Computed values

o-phase Hf$_{0.5}$Zr$_{0.5}$O$_{2}$(100) on an amorphous SiO$_{2}$ layer, added F atom (bonded to 1 Zr at 2.05 Å and 1 Hf at 2.14 Å with an angle of 132°; 0.4 Å into the orthorhombic Hf0.5Zr0.5O2 from the interface) at an O vacancy with added 2 F (charge 0; at the interface) in a stack by HSE06 (remark: one small model of the interface; the alloy is an ordered stand-in) → q_F (IAO, ground state) -0.49 e
Al$_{0.25}$Ga$_{0.75}$N/SiO$_{2}$ heterostructure formed on the polar surfaces of Al$_{0.25}$Ga$_{0.75}$N, added F atom (bonded to 2 Ga at 1.99 to 2.16 Å with an angle of 90°; 0.5 Å into the amorphous SiO2 from the interface at the metal face (0001) of Al0.25Ga0.75N) at a Ga dangling bond (backed by three N) with added F (charge 0; 0.2 Å into the Al0.25Ga0.75N from the interface at the metal face (0001) of Al0.25Ga0.75N) in a stack by HSE06 (remark: one small model of the interface) → q_F (IAO, ground state) -0.48 e